Calculated properties

crystal & space group & case & method & remark & result \\
\hline
Sr3Mg2 & P4/mbm, #127 & Ca at the Sr position (CaSr) (4-fold site), 1 in 18 & mBEEF & doubtful: it includes the strain energy of another functional's geometry & substitution energy E_sub -0.01 eV \\
ZrMnGa5 & P4/mmm, #123 & - & r²SCAN & - & mean density of states in a window of roughly ±0.4 eV centred on EF 0.384 states/eV per atom; spin polarisation of the electronic states near the Fermi level -7.64 %; max. atomic spin moment ms 2.738 μ_B \\
Cu5Zn2Al & - & (100)-cut slab, about 7 Å thick ({110} on the underlying tetragonal axes) & HISS & doubtful & mean density of states in a window of roughly ±0.2 eV centred on EF 0.300 states/eV per atom \\
Y3NbRu4 & P4/mmm & - & HSE06 & - & calculated bandgap energy 0.00 eV \\